Calculated properties

Ru₆NiAl₇ (R-3), germanium substituting for aluminum (next to 1 Ni and 7 Ru), 1-in-14 replacement by HSE06 → substitution energy 0.34 eV
ordered Sn₀.₂Ge₀.₈ (Cm), aluminum substituting for tin (site 1 of 2), 1-in-6 replacement by WC (remark: doubtful: it includes the strain energy of another functional's geometry) → substitution energy 0.07 eV
LaCr₆S₈ (R-3), selenium substituting for sulfur (3-fold site), 1-in-16 replacement by rVV10 (remark: doubtful: it includes the strain energy of another functional's geometry) → substitution energy 1.06 eV
Ta₂Pd₉Te (P4/mmm), vanadium substituting for tantalum, 1-in-4 replacement by r2SCAN → substitution energy 0.45 eV
TaMo3Se7Te (P1), As substituting for Se (site 1 of 7), 1 in 14 by r²SCAN+D3(BJ) → substitution energy 1.49 eV
Cd₃Ga₂HfO₈ (P1), silver substituting for cadmium (site 3 of 3), 1-in-6 replacement by PBEsol (remark: doubtful: it relaxed to a cell whose proportions differ from the given one's by over 8%) → substitution energy 2.63 eV
Cu₂C₃S₃ (P-1), antimony substituting for carbon (site 1 of 3), 1-in-12 replacement by HSE06 (remark: doubtful: it includes the strain energy of another functional's geometry) → substitution energy 2.97 eV
delafossite ScCuO2 (R-3m), Rh substituting for Cu, 1 in 13 by PBEsol (remark: doubtful) → substitution energy 2.14 eV
ordered WSe₀.₅Te₁.₅, antimony substituting for tellurium (site 1 of 3) in a sheet, 1-in-18 replacement by MACE-MPA-0 (machine-learned potential) → substitution energy 1.11 eV
A15 V₃Au, germanium substituting for gold, 1-in-8 replacement by r2SCAN → substitution energy -1.63 eV
AgZn₂GaSe₄ (Pm), phosphorus substituting for selenium (next to 1 Ga and 3 Zn), 1-in-16 replacement by LDA (remark: doubtful: it includes the strain energy of another functional's geometry) → substitution energy 0.80 eV
SnZnCrSe₄ (Imma), germanium substituting for tin, 1-in-4 replacement by HSE06 → substitution energy 0.19 eV
rock-salt yttrium mononitride, scandium substituting for yttrium, 1-in-16 replacement by PBEsol → substitution energy 0.02 eV
CrMnAl (I4mm), niobium substituting for chromium, 1-in-9 replacement by PET-OMat-S (machine-learned potential) → substitution energy 0.65 eV
Pb₅Sn₃Te₈ (Cmmm), sodium substituting for lead (site 3 of 3), 1-in-10 replacement by r2SCAN (remark: doubtful: the cells may differ in a second way, such as a distortion that only some of them made, so their differences needn't come from the stated change) → substitution energy -0.79 eV
BaCu2O2 (I41/amd), Ni substituting for Cu, 1 in 12 by PBEsol (remark: doubtful: it relaxed to a cell whose proportions differ from the given one's by over 8%) → substitution energy 0.65 eV